{"compound": "TiCo6Si3Ge3", "space_group": "P3m1", "method": "rSCAN", "D(E) averaged from about 0.4 eV below to about 0.4 eV above E_F [states/eV per atom]": 0.540, "electron spin polarization in an energy window around E_F [%]": -3.12, "largest local spin magnetic moment μ_spin [μ_B]": 0.421}
{"compound": "Bi2Sb4Te9", "space_group": "P-1", "system": "I substituting for Te (site 3 of 5), 1 in 18", "method": "LDA", "remark": "doubtful: it includes the strain energy of another functional's geometry", "substitution energy E_sub [eV]": -0.36}
{"compound": "BeZn2S2Se", "space_group": "P3m1", "system": "(11-20) surface, 5.6 Å film", "method": "PBEsol", "ionization potential (IP) [eV]": 5.98}
{"compound": "Al2NP", "space_group": "P3m1", "system": "(11-20) face, film thickness 3.5 Å", "method": "rSCAN", "calculated min. direct gap [eV]": 3.055}
{"compound": "disilicon dinitride oxide (Si2N2O)", "space_group": "Cmc21", "system": "Ge on the Si site, substituted fraction x = 1/12", "method": "PW91", "remark": "doubtful: it includes the strain energy of another functional's geometry", "substitution energy E_sub [eV]": 3.08}
{"compound": "dicobalt boride (Co2B)", "space_group": "I4/mcm", "system": "(101) face, film thickness 8.1 Å", "method": "PBE", "work function φ [eV]": 4.69}
{"compound": "BaSrCuO3", "space_group": "C2/m", "system": "(100) surface, 6.5 Å film", "method": "PBE", "calculated E_g [eV]": 0.00}
{"compound": "Ti5Nb", "space_group": "Cm", "system": "(010) face, film thickness 5.7 Å", "method": "PBE", "D(E) averaged from about 0.2 eV below to about 0.2 eV above E_F [states/eV per atom]": 1.649}